DFT results

According to PET-MAD, on structures that it relaxed and DFT didn't, the NiZn₅As₄(111) surface (#111) (remark: on the NiZn3 side of (111), next to Ni) has a barrier to splitting gaseous H2 by a learned potential, which relaxed the structures of 0.78 eV and a transition-state energy for splitting H2 by a learned potential, which relaxed the structures of 0.78 eV. At the r2SCAN level, NaTa₆W₇Sb₂ (#123) shows a formation energy of -0.1 eV/atom. According to RPBE, the FeCo(110) surface (#227) (slab: large) has an adsorption energy of H by RPBE of -0.45 eV, an adsorption energy of N by RPBE of -0.52 eV and an adsorption energy of H less that of N by RPBE of 0.06 eV. According to r2SCAN+U, Mg₄NbV₃F₁₆ (#71) has a density of 3.74 g/cm³. At the r2SCAN+rVV10 level, the MoTeSe(112̄0) surface (#186) shows a surface energy of 1.1 J/m2. At the r2SCAN level, BaSr₂(AsO₄)₂ (#166) shows a density of 5.23 g/cm³, an energy above competing phases of 10 meV/atom and a cohesive energy of 5.13 eV/atom. At the r2SCAN+rVV10 level, GaSbTe₂ (#62) shows a formation energy of -0.2 eV/atom. According to r2SCAN, Hf2TaN2 (P4/nmm) has a density of 14.39 g/cm³, an energy above competing phases of 17 meV/atom, a cohesive energy of 7.57 eV/atom and a states at Fermi level of 0.32 per eV per atom. At the r2SCAN level, Ni₂VPb (#129) shows a magnetic moment of 0.0 μB/atom. At the HSE06 level, Ni₂InSb (#187) shows a calculated band gap of 0.0 eV. According to r2SCAN, Hf5Ti2N8 (C2/m) has a density of 10.54 g/cm³, an energy above competing phases of 11 meV/atom, a cohesive energy of 7.20 eV/atom and a states at Fermi level of 0.24 per eV per atom. According to r2SCAN, ZrMnGe (#189) has a bulk modulus of 120 GPa. At the RPBE level, the Ba₇Ga₂Bi(001) surface (#36) (remark: relaxed again to a volume 9% larger than its try's) shows an adsorption energy of N by RPBE of -1.26 eV. According to r2SCAN+D4, the GaSi₄Te(0001) surface (#160) has a surface energy of 0.1 J/m2. According to HSE06, orthorhombic perovskite ErAlO₃ (remark: 4f levels left out) has a calculated band gap of 7.8 eV. At the BEEF-vdW against the same mixture relaxed again level, Ag₃HgRu₄O₁₂ (#12) (compare: mixture) shows an energy in BEEF-vdW above the mixture of its competing phases of 12 meV per atom. At the r2SCAN level, CaMg₅N₄ (#194) shows a formation energy of -0.8 eV/atom. At the r2SCAN level, Li₁₃Pd₁₀H₁₃ (#47) shows a volume of 10 Å³/atom. According to r2SCAN, the Hf₂TiO₆(001) surface (#14) has a surface energy of 1.4 J/m2. According to r2SCAN+rVV10, the (101) surface of La10C2O3N5 (C2/m) has a work function of 2.2 eV. At the HSE06 level, NaPO₃ (#88) shows a calculated least direct gap of 7.31 eV. According to r2SCAN, the Y₂MgGeO₆(010) surface (#14) (against: GaAs) has a semilocal ionisation energy of 7.04 eV and a semilocal electron affinity of 1.29 eV. At the HSE06 level, ZnSiN₂ (#112) shows a calculated band gap of 4.1 eV. According to HSE06, MgMo6Se8 (P-1) has a calculated band gap of 0.0 eV.